r2SCAN run on L12 NbRh3, r2SCAN structure finished: ρλ at constant λ = 9.45 ×10⁻¹⁶ Ω m²
HISS run on H_i near the a-Al2O3/a-InGa3Zn2O8 interface, 4.0 Å into the amorphous InGa3Zn2O8 from interface 1, bonded to 1 O at charge +1, bonded to 1 Ga + 1 Zn at charge -1 (remark: one site in one model; one charge is only metastable; the glass itself may hold the carrier; includes a wider rearrangement of the stack; the same calculation in HSE06 missed its lab check) finished: ε(+1/-1) − E_VBM, a-InGa3Zn2O8 = 4.07 eV
r²SCAN-D4/SMD//B3LYP-D4 run on SiH(OH)-Si + H2O2 reaction (aqueous Si-Si oxidation, Si(100) modeled as an edge of the H-terminated Si10 cage), 3 further explicit waters, etchant at 1 mol/L, multistep oxidation (remark: this method missed its lab check) finished: activation free energy at 25 °C (largest rise from the reactants or any earlier minimum) = 62.1 kJ mol⁻¹, log10 of the per-bond transition state theory rate in s⁻¹ at 25 °C in 1 M etchant = 1.9
r2SCAN run on interstitial H in amorphous In-Ga-Zn oxide (In:Ga:Zn = 3:1:2), charge -1, as a hydroxyl whose O is bonded to Zn at 2.09 Å, In at 2.21 Å, In at 2.39 Å, with the next O 1.93 Å from H (remark: a learned potential made the glass; this method's wavenumbers just missed their lab check) finished: harmonic O-H stretching frequency = 3594 cm-1, d(O–H) = 0.972 Å, net Bader charge of H = 0.57 e
transition-state theory on optB88-vdW//r²SCAN+rVV10 run on a-Si3N4 with 4.3 NH2/nm² and 4.3 NH/nm², tris(acetylacetonato)ruthenium adsorbed on a full inhibitor layer of acetic acid (bound by AcOH + NH2* → C2H3O2* + NH3; 4.3 per nm²), 1.16 nm² cell, gas at 10 Pa (remark: not checked against measurements; crowded by its periodic images; one patch of a glass that a learned potential made; the slab has a lower form; with estimated vibrations) finished: log10 θeq of the intact molecule at 250 °C, neglecting reactions = -3.8
r²SCAN + T-matrix and Boltzmann transport run on wurtzite AlN (P63mc), As on Al's site, neutral, 1e20 defects/cm³, averaged over directions (remark: this method missed its lab check) finished: thermal conductivity (lattice part, 200 K) = 165 W m-1 K-1, thermal conductivity (lattice part, 400 K) = 96.1 W m-1 K-1, thermal conductivity (lattice part, 600 K) = 71.0 W m-1 K-1
PBE0-D3(BJ)//ωB97X-D3(BJ) run on gas-phase dissociative ionization e⁻ + HfCl3(NEtMe) → HfCl2(NEtMe) + Cl⁺ + 2 e⁻ (remark: not checked against measurements) finished: minimum energy thermochemically required for the reaction at 0 K = 18.25 eV
ωB97M-V//ωB97X-D3(BJ) run on gas-phase ion-pair formation e⁻ + Hf(NMe2)2(OH) → Hf(NMe2)2⁺ + OH⁻ + e⁻ (remark: not checked against measurements) finished: minimum energy thermochemically required for the reaction at 0 K = 9.53 eV
r²SCAN+rVV10 run on polar orthorhombic (Pca21) ZrO2 with Sr on 6.25% of the cation sites and compensating vacancies on 3.12% of the O sites, stress-free, one quasi-random Zr30Sr2O62 cell finished: effective CN of Sr = 6.2, mean bond length around Sr = 2.455 Å, effective CN of Zr = 6.5, mean bond length around Zr = 2.139 Å, effective CN of O = 3.3, mean bond length around O = 2.142 Å
RPBE//r²SCAN+rVV10 run on YF3(010), reaction Y* + 3 F* + 2 Ga(NMe2)3(g) → Y vacancy + YF(NMe2)2(g) + 2 GaF(NMe2)2(g) at a top Y atom (originally bonded to 8 F), 1.66 nm² cell (remark: r2SCAN+rVV10 missed its lab check on which materials etch) finished: overall ΔE per removed atom = 4.59 eV
rev-vdW-DF2 run on Al/Ni-terminated NiAl(110) with one Al atom 2.1 Å below the surface replaced by B finished: h_B above the clean-surface top atomic plane = -2.19 Å, off-site displacement of B = 0.06 Å, distance from the boron atom to its nearest nickel neighbor = 2.13 Å, q_Bader(B) = -0.15 e, maximum host-atom displacement = 0.33 Å
RPBE ΔSCF on r²SCAN+rVV10 geometries run on gaseous bis(1-dimethylamino-2-methyl-2-propoxo)nickel (Ni(dmamp)2), O atom (bonded to C and Ni; one of 2 alike), isolated molecule (remark: its lab check passed, but lacked some of these elements) finished: O 1s XPS binding energy on the vacuum scale with single-line experimental calibration = 534.93 eV, XPS chemical shift of O 1s vs. O bonded to 2 H in H2O(g) = -4.97 eV